cubic Al₄Sb₃As in P4̄3m, Se(Sb) center, atomically ordered alloy | r²SCAN+rVV10 | net atomic charge of Se from Bader analysis, defect charge state +1: -1.57 e